Task: estimate the r2SCAN+rVV10 result for Na₃La₂AcSe₆ [C2/m].
Answer: E_hull 2 meV atom⁻¹, atomisation energy per atom 4.67 eV atom⁻¹, ρ 5.05 g/cm3 and E_form (SOC) -2.006 eV atom⁻¹

Q: What does HSE06 give for CsSc(SO₄)₂ [P3̄m1]?
A: The calculated band gap is 6.21 eV.

Q: What does r2SCAN+rVV10 shifted to the HSE06 gap give for Cu₂HgSiTe₂Se₂ [Fmm2]?
A: The refractive index for 589 nm light polarised parallel to the a-axis is 3.35, the real part of the refractive index for E ∥ b at 589 nm is 3.68 and the refractive index along the c axis at 589 nm is 3.62.

Task: estimate the r2SCAN+rVV10 shifted to the HSE06 gap result for indium(III) telluride [Cc].
Answer: calculated optical absorption onset relative to E_g 0.21 eV, direct absorption edge (α = 10 μm⁻¹) 2.12 eV, α at 589 nm (direct transitions only) 9.1 per μm and photovoltaic efficiency limit of a 0.5 μm film from direct optical transitions 27.5 %

Q: What does r2SCAN give for Ti₄SiN₂S [P6̄m2]?
A: The avg. Bader charge (Ti) is 1.56 e, the avg. Bader charge (Si) is -1.14 e, the avg. Bader charge (N) is -1.90 e and the avg. Bader charge (S) is -1.32 e.

Task: estimate the r2SCAN+rVV10 result for Ba4PdAu [C2/c].
Answer: volume scaling exponent of the magnetic moment -1.93 and bulk modulus B 13.4 GPa

Task: estimate the r2SCAN result for Mn3Ni12Zn [P4/mmm].
Answer: density of states at the Fermi level 0.48 per eV per atom

Task: estimate the r2SCAN result for Hf4CoCuP2 [Pm].
Answer: Hf 5d PDOS per atom integrated over occupied states 3.2, hafnium 5d band centre (filled states only, Fermi level at zero) -2.42 eV, Co 3d PDOS per atom integrated over occupied states 7.8, cobalt 3d band centre (filled states only, Fermi level at zero) -2.03 eV, Cu 3d PDOS per atom integrated over occupied states 9.6 and copper 3d band centre (filled states only, Fermi level at zero) -4.01 eV